First-principles data

We ran r2SCAN with spin-orbit coupling on SrCaSi (space group Pnma) (temperature: 900, doping: 20) and found that its conductivity effective mass at an electron concentration of 10²⁰ cm⁻³ and 900 K is 0.47 m_0, its (S²σ)_max for electron doping (CRTA, τ = 10 fs, T = 900 K) is 36.4 μW/(cm K²), its n-type PF_max (best axis, 900 K, τ = 10 fs) is 45.8 μW/(cm K²), its conductivity effective mass at a hole concentration of 10²⁰ cm⁻³ and 900 K is 1.66 m_0, its power factor S²σ at optimal hole doping at 900 K for a relaxation time of 10 fs is 32.8 μW/(cm K²) and its doping-optimized p-type power factor along the most favorable axis at 900 K for a 10 fs scattering time is 60.2 μW/(cm K²).